First-principles data

Crystal  Case  Method  Remark  Result
clean TiN (100) facet  reaction [C6H9]* + RuO4 → [C6H9]O2RuO2* at a full inhibitor layer of 1-hexyne (bound by BuCCH → C6H9* + ½ H2; 5.6 per nm²), in-plane cell area 1.78 nm², pressure of the gas 10 Pa  transition-state theory on optB88-vdW//r²SCAN+rVV10  not checked against measurements; from a constrained structure, not a true saddle; its electronic state is in doubt; other bonds change too; the adsorbed precursor is ionized, so this holds only at about one per cell; the rate leaves out the wait in a deeper state, so may be far too fast; the top may be a constrained point on the way into the layer; with estimated vibrations  Arrhenius activation energy for reaction from the adsorbed state (250 °C) 0.32 eV; decadic logarithm of the rate coefficient in s⁻¹ for reaction out of the adsorbed state at 250 °C 8.9
bare Cu(111)  reaction [C5HF6O2]* + Ru(tmm)(CO)3 → [C5HF6O2]Ru(tmm)(CO)2* + CO (Ru(tmm)(CO)3 = tricarbonyl(trimethylenemethane)ruthenium) at a full inhibitor layer of hexafluoroacetylacetone (enol) (bound by Hhfac → C5HO2F6* + ½ H2; 2.7 per nm²), 1.48 nm² cell, gas at 10 Pa  transition-state theory on r²SCAN+rVV10  not checked against measurements; the separated products may be too high; with estimated vibrations  E$_a$ for desorption of the gaseous product (Arrhenius, 250 °C) 0.19 eV; log10 A (s⁻¹) for desorption of the gaseous product at 250 °C 14.5; log10(k$_{des}$/s⁻¹) of the gaseous product at 250 °C 12.6